Q: What does PBEsol give for chalcopyrite zinc silicon arsenide [I-42d] ((001) in-plane biaxial strain of -1%)?
A: The lowest zone-centre optic mode frequency (negative when imaginary) is 69.77 cm-1.

Task: estimate the PBE result for Al2PSb [R3m].
Answer: lowest zone-centre optic mode frequency (negative when imaginary) 74.26 cm-1